MgZn₇Se₈ in No. 216, copper at the zinc position (CuZn), atomically ordered alloy, substitution at the 4b Wyckoff site, 4 neighbouring Se atoms, average site–Se distance 2.47 Å | hybrid DFT (HSE06) | dNN(Cu–Se) at q = 0: 2.41 Å | distance of the Cu atom from the lattice site, charge 0: 0.02 Å | dNN(Cu–Se) at q = -1: 2.43 Å | distance of the Cu atom from the lattice site, charge -1: 0.01 Å
MgZnSe₂ in No. 115, copper interstitial defect (Cuᵢ), ordered alloy | DD-RSH-CAM | dNN(Cu–Se) at q = +2: 2.42 Å | dNN(Cu–Se) at q = +1: 2.48 Å | dNN(Cu–Se) at q = -1: 2.36 Å